According to r2SCAN on HSE06 geometries, Rh on Ti's site in rutile TiO2 (P42/mnm) (charge +1, spin 1, about Cs symmetry, nucleus: Ti with 6 O at 1.82 to 2.16 Å, 3.66 Å from the atom with the most spin, mean of 2 alike) (remark: hardly checked against measurements for such a metal; in a test radical the isotropic part was over 25% off the all-electron value) has an isotropic part of the ⁴⁷Ti hyperfine tensor of 0.69 MHz and an axial component of the ⁴⁷Ti hyperfine tensor, (A∥ − a_iso)/2 of -0.35 MHz.